Computed values

1. D022-TiGa3 (I4/mmm), averaged over orientations, single crystal with fully diffuse surfaces: r2SCAN + a Boltzmann size-effect model (remark: not checked against measurements; its bulk resistivity comes from a calculation that missed its lab check) square-wire resistivity at 295 K (5 nm wide) 39.4 μΩ cm, square-wire resistivity at 295 K (10 nm wide) 25.4 μΩ cm, square-wire resistivity at 295 K (20 nm wide) 18.4 μΩ cm, square-wire resistivity at 295 K (50 nm wide) 14.2 μΩ cm